1. AuAlS2 in R3m: HSE06 (remark: doubtful: two programs disagree under PBEsol) unit-cell parameter c 20.56 Å
2. intermetallic Sr2PtAuGa12 in I4/mmm, No. 139, under biaxial strain of +2% in the (100) plane: r2SCAN unit-cell parameter c 16.44 Å, volumetric mass density 7.229 g/cm3, average distance from each atom to its closest neighbor 2.663 Å, minimum distance from Au to its nearest neighbors 2.676 Å, longest Au–neighbour distance in the first coordination sphere 2.676 Å, strain perpendicular to the (100) plane -1.849 %
3. calcium tin antimonide CaSnSb2 in I-42d, No. 122: PBEsol (remark: doubtful) unit-cell parameter c 9.767 Å
4. intermetallic Fe3TlCd2 in P4/mmm, No. 123: PBEsol (remark: doubtful) unit-cell parameter c 11.80 Å
5. PtN2O2 in R-3m, No. 166, +1.2% uniaxial strain parallel to [1-100]: r²SCAN+D3(BJ) (remark: doubtful: two programs disagree under rev-vdW-DF2) unit-cell parameter c 23.45 Å